Crystal & Case & Method & Remark & Result \\
\hline
TiN(100) (clean surface) & reaction Mo(CO)6 → Mo(CO)5* + CO* at a full inhibitor layer of trimethoxy(propyl)silane (bound by Si(nPr)(OMe)3 → SiC5H13O2* + CH3O*; 1.7 per nm²), at a gas pressure of 10 Pa, in a 1.78 nm² simulation cell & transition-state theory on rev-vdW-DF2//r2SCAN+rVV10 & not checked against measurements; an unconfirmed saddle; with estimated vibrations & base-10 logarithm of the unimolecular rate constant from the adsorbed state in s⁻¹ at 250 °C 4.3 \\
hydroxylated monoclinic HfO2(-111), with 2.3 terminal OH and 2.3 bridging OH per nm² & reaction [C4H9S]* + HfCl4 → Cl* + [C4H9S]HfCl3* at a full inhibitor layer of butanethiol (bound by BuSH + OH* → C4H9S* + H2O; 3.8 per nm²), 1.31 nm² cell & optB88-vdW//r2SCAN+rVV10 & not checked against measurements; the top may be a constrained point on the way into the layer; the top of the way in, as none of the reaction's own was located & transition-state energy relative to the separated reactants -0.44 eV \\
Mo(110) with a (2×1) array of threefold-coordinated O adatoms at a coverage of 0.5 ML & bis(ethylcyclopentadienyl)ruthenium adsorbed on a full inhibitor layer of aniline (bound by aniline → C6H6N* + ½ H2; 3.9 per nm²), less one molecule per cell,, in-plane cell area 1.82 nm² & r2SCAN+rVV10 & - & d_min(H_molecule–O_surface) 2.17 Å; z-position of the precursor Ru relative to the top heavy atom of the undisturbed layer 0.7 Å; q_Bader of the adsorbed molecule 0.00 e \\
SiO₂ (amorphous, Si-CH₃ surface density 4.1/nm²) & reaction Ru(PhEt)(Et-chd) → Ru(PhEt)* + Et-chd (Ru(PhEt)(Et-chd) = (1-ethyl-1,4-cyclohexadiene)(ethylbenzene)ruthenium), at a gas pressure of 10 Pa, in a 1.45 nm² simulation cell & transition-state theory on r2SCAN+rVV10 & this method missed its lab check on sticking probabilities; a lower path may exist; an upper limit; from a constrained structure, not a true saddle; may include the release of crowding strain; one patch of a glass that a learned potential made; the slab may have a lower form; with estimated vibrations & log10(r_net / s⁻¹) per site at 150 °C, competing reactions neglected -31.6; log10(r_net / s⁻¹) per site at 250 °C, competing reactions neglected -26.3; log10(r_net / s⁻¹) per site at 350 °C, competing reactions neglected -22.7; log10(r_net / s⁻¹) per site at 450 °C, competing reactions neglected -20.1 \\
pristine Ru(0001) & reaction [C4H9S]* + TiBr4 → Br* + [C4H9S]TiBr3 at a full inhibitor layer of butanethiol (bound by BuSH → C4H9S* + ½ H2; 5.7 per nm²), less one molecule per cell,, at a gas pressure of 10 Pa, in a 1.57 nm² simulation cell & transition-state theory on rev-vdW-DF2//r2SCAN+rVV10 & not checked against measurements; from a constrained structure, not a true saddle; the products lie above the transition state; the top may be a constrained point on the way into the layer; with estimated vibrations & log10 of the reaction probability per impingement at T = 400 °C -6.1 \\
pristine Cu(111) & (2,4-dimethylpentadienyl)(ethylcyclopentadienyl)ruthenium adsorbed on a full inhibitor layer of acetylacetone (enol) (bound by Hacac → C5H7O2* + ½ H2; 2.7 per nm²), less one molecule per cell,, in-plane cell area 1.48 nm² & r2SCAN+rVV10 & - & d_min(H_molecule–Cu_surface) 2.44 Å; z-position of the precursor Ru relative to the top heavy atom of the undisturbed layer 1.2 Å; q_Bader of the adsorbed molecule -0.03 e \\
Si₀.₅Ge₀.₅(100)-(2×1) slab with one H adsorbed on each atom of the surface dimers & tetrakis(ethylmethylamido)hafnium adsorbed, in-plane cell area 1.22 nm² & optB88-vdW//r2SCAN+rVV10 & not checked against measurements; crowded by its periodic images; one random arrangement of the alloy & molecular adsorption energy (negative if bound) -1.10 eV \\
OH-terminated amorphous Ta₂O₅ (4.7 OH per nm²) carrying O-Ru(C₅H₅)(CO)₂* formed via O-H* + RuCpEt(CO)2 → O-Ru(C₅H₅)(CO)₂* + C₂H₆ & reaction Ru(C5H5)(CO)2* + H2 → RuH(C5H5)(CO)2* + H* (with that H on an atom that held the fragment, and then RuC7H6O2 leaves to the gas), at a gas pressure of 10 Pa, in a 1.27 nm² simulation cell & transition-state theory on ωB97M-V//r2SCAN+rVV10 & not checked against measurements; one patch of a glass that a learned potential made; the slab has a lower form & Arrhenius activation energy at 250 °C, relative to the adsorbed state 1.27 eV; base-10 logarithm of the unimolecular rate constant from the adsorbed state in s⁻¹ at 250 °C -0.6; log10(k_rev/s⁻¹) at 250 °C -1.5; Ea for desorption of the gaseous product (Arrhenius, 250 °C) 0.96 eV; base-10 logarithm of the product desorption rate constant in s⁻¹ at 250 °C 9.5; log10 of the reaction probability per impingement at T = 250 °C -13.6 \\
W(110), with half a layer of O in threefold hollows (2×1) & MoCl5 adsorbed on a full inhibitor layer of butanethiol (bound by BuSH → C4H9S* + ½ H2; 5.3 per nm²), less one molecule per cell,, 1.70 nm² cell & optB88-vdW//r2SCAN+rVV10 & not checked against measurements; the adsorbed precursor is ionized, so this holds only at about one per cell; the reference layer relaxed to a lower form & molecular adsorption energy (negative if bound) -1.70 eV \\